{"compound": "In3PBi2", "space_group": "P4/mmm", "method": "HISS", "calculated band gap E_g [eV]": 0.0}
{"compound": "TiRhCoGa", "space_group": "No. 119", "method": "LDA", "calculated band gap E_g [eV]": 0.0}